Computed values

1. Hf₂CrNi in P4/mmm: r²SCAN hafnium site moment -0.19 μB, chromium site moment 2.05 μB